formula & space group & system & method & remark & result & observed \\
\hline
tetragonal BiOI & P4/nmm & - & r2SCAN+D4 & - & heat of formation -1.08 eV atom⁻¹ & - \\
Cs4Li3SiSbAs2Te & P2/m & no spin & r2SCAN+rVV10 & - & theoretical energy gap 0.70 eV & - \\
monoclinic B$_5$C$_6$N$_5$ & No. 9 & - & DFT (r2SCAN) & - & V/N 9.3 A^3/atom & - \\
cubic MnCo & No. 221 & - & DFT (r2SCAN) & - & V/N 11.5 A^3/atom & - \\
hexagonal Sc$_2$RuAl$_3$ (10$\bar{1}$0) & No. 194 & - & DFT (r2SCAN) & - & surface formation energy 1.49 J/m² & - \\
Pd5Pt3SiAs15 & R3 & - & DFT (r2SCAN) & - & heat of formation -0.42 eV atom⁻¹ & - \\
Cs2Ba4Sc20Hf2Ge6N17 & I4/mmm & - & DFT (r2SCAN) & - & incompressibility 53 GPa & - \\
MgAl4As4Te & Pmn21 & - & hybrid DFT (HSE06) & - & theoretical energy gap 1.97 eV & - \\
tetragonal Ti$_2$CuAg & No. 129 & - & DFT (r2SCAN) & - & density 7.08 g/cc; energy relative to the most stable decomposition products 12 meV per atom; E$_{coh}$ 4.12 eV atom⁻¹; total density of states (TDOS) at E$_F$ 0.48 per eV per atom & - \\
tetragonal Cu$_2$SiO$_4$ (110) & No. 141 & - & r2SCAN+U & - & surface formation energy 1.22 J/m² & - \\
trigonal K$_2$TcO$_3$F$_3$ & No. 156 & - & r2SCAN+rVV10 & - & V/N 14.2 A^3/atom & - \\
Y3MoO6 & R-3 & - & r2SCAN+U & - & density 5.35 g/cc; energy relative to the most stable decomposition products -6 meV per atom & - \\
LuScSb2 & P-3m1 & - & r2SCAN+rVV10 & - & magnetic moment per atom 0.00 μB/atom & - \\
triclinic Mn$_{12}$Ge$_{11}$SiO$_{36}$ & No. 1 & - & hybrid DFT (HSE06) & the magnetic order is undecided & maximum local moment m$_{max}$ 4.24 μB; magnetic polarization J 0.00 T; E(lowest non-FM order) − E(FM) -22 meV per magnetic atom & - \\
orthorhombic Mg$_{10}$Cu$_9$Si$_2$ & No. 42 & - & DFT (r2SCAN) & - & density 4.45 g/cc; energy relative to the most stable decomposition products 21 meV per atom; E$_{coh}$ 3.09 eV atom⁻¹; total density of states (TDOS) at E$_F$ 0.23 per eV per atom & - \\
cubic Ge$_3$N$_4$ & No. 220 & H$_{\mathrm{i}}$ center & DFT (r2SCAN) & in a cell of 28 atoms, may include the filling of a band & binding energy for single-H insertion -1.79 eV & - \\
orthorhombic TiWBC & No. 63 & - & DFT (r2SCAN) & - & heat of formation -0.71 eV atom⁻¹ & - \\
Ac3SbAsN & Pnma & - & the study of doping limits (r2SCAN+rVV10, against HSE06's band edges) & - & n-type doping limit below the conduction band minimum -1.16 eV; p-type pinning energy relative to the VBM 0.04 eV & - \\
monoclinic BiHgO$_2$Cl & No. 11 & - & HSE06+D3 & - & Raman scattering efficiency of the strongest peak above 50 cm⁻¹ (HSE06) 358.3 10⁻⁹ per cm and steradian; HSE06 differential Raman cross section per unit volume summed over all non-LO lines above 50 cm⁻¹ 1750.4 10⁻⁹ per cm and steradian; integrated intensity of the strongest Raman mode normalized to the total spectral area, calculated with HSE06 20 %; highest Γ-point phonon frequency without LO–TO splitting (HSE06) 564 1/cm & - \\
hexagonal NbRe$_2$N$_2$ (10$\bar{1}$0) & No. 194 & - & DFT (r2SCAN) & - & work function Φ 5.14 eV & - \\
CdSiSb2 & I-42d & - & DD-RSH-CAM with spin-orbit coupling & - & theoretical energy gap 0.73 eV & - \\
hexagonal PtGa (10$\bar{1}$0) & No. 194 & - & DFT (r2SCAN) & - & work function Φ 4.48 eV & - \\
orthorhombic AgPbRu$_2$O$_7$ & No. 74 & - & DFT (PBEsol) & - & rigidity modulus 88 GPa; Young's modulus of elasticity 226 GPa & - \\
tetragonal FeSbO$_4$ & No. 109 & - & hybrid DFT (HSE06) & - & theoretical minimum vertical gap between the valence and conduction bands 3.13 eV; density 6.08 g/cc; energy relative to the most stable decomposition products -72 meV per atom & FeSbO4 (rutile, P42/mnm): density = 6 g/cm³ (powder) \\
Cd(SH)Cl & P63mc & (10-10) surface, atoms: as cut & HSE06, as a correction to r2SCAN+rVV10 & - & ionization energy (HSE06) 7.59 eV; EA (HSE06) 3.91 eV & - \\
hexagonal Sr$_4$Ag$_3$As$_4$ & No. 194 & - & DFT (PBEsol) & - & heat of formation -0.82 eV atom⁻¹ & - \\
orthorhombic LaTa$_8$C$_8$ & No. 65 & - & DFT (r2SCAN) & the magnetic order is undecided & maximum local moment m$_{max}$ 0.10 μB; magnetic polarization J 0.04 T; spin polarization ratio at the Fermi energy (absolute value) 4 % & - \\
rhombohedral Sn$_2$TeBr$_2$ & No. 166 & - & HSE06+D3 & - & heat of formation -0.56 eV atom⁻¹ & - \\
rhombohedral Ti$_4$GeC$_2$O & No. 166 & - & DFT (r2SCAN) & - & theoretical energy gap 0.00 eV & - \\
orthorhombic Cs$_2$NaGdH$_4$F$_2$ & No. 44 & - & r2SCAN+rVV10 & the magnetic order is undecided & magnetic moment per atom 0.70 μB/atom & - \\
rhombohedral SrCa$_2$Cd$_2$S$_5$ & No. 160 & - & r2SCAN+rVV10 & - & heat of formation -1.76 eV atom⁻¹ & - \\
tetragonal Mn$_7$Pd$_9$ & No. 139 & - & DFT (r2SCAN) & - & maximum local moment m$_{max}$ 4.17 μB; magnetic polarization J 0.22 T; spin polarization ratio at the Fermi energy (absolute value) 28 %; E(lowest non-FM order) − E(FM) -149 meV per magnetic atom & - \\